{"compound": "GeSb2Te4", "space_group": "R3m", "system": "sheet, 2 layers", "method": "r²SCAN+rVV10", "cleaving energy [J m⁻²]": 0.35}
{"compound": "HfZrS₂Se₂", "space_group": "Cm, monoclinic", "system": "two-dimensional structure, 3-layer slab", "method": "PBE+D3(BJ)", "cleaving energy [J m⁻²]": 0.44}
{"compound": "BAs", "space_group": "P63/mmc", "system": "sheet, 3 layers", "method": "LDA", "cleaving energy [J m⁻²]": 0.17}
{"compound": "Hf₂ZrSe₅Te", "space_group": "Cm, monoclinic", "system": "two-dimensional structure, 2-layer slab", "method": "PBE+D3(BJ)", "cleaving energy [J m⁻²]": 0.45}
{"compound": "Hf₂ZrTi₂S₁₀", "space_group": "C2, monoclinic", "system": "two-dimensional structure, 1-layer-thick film", "method": "MACE-MPA-0+D3(BJ) (machine-learned potential)", "cleaving energy [J m⁻²]": 0.40}
{"compound": "BiSbSe3", "space_group": "R3m", "system": "sheet, 2 layers", "method": "PBE+D3(BJ)", "cleaving energy [J m⁻²]": 0.42}
{"compound": "NiSe", "space_group": "P4/nmm, tetragonal", "system": "two-dimensional structure, 3-layer slab", "method": "LDA", "cleaving energy [J m⁻²]": 0.64}
{"compound": "ZrSiTe", "space_group": "P4/nmm, tetragonal", "system": "two-dimensional structure, 1-layer-thick film", "method": "SevenNet-l3i5+D3(BJ) (machine-learned potential)", "cleaving energy [J m⁻²]": 0.89}